Q: What does r²SCAN+SOC give for the neutral B interstitial in Ag1 Cu1 Hf2 in P4mm (32-atom supercell, referenced to the pure elements) (remark: doubtful: it includes the strain energy of another functional's geometry)?
A: The defect formation energy is 0.49 eV.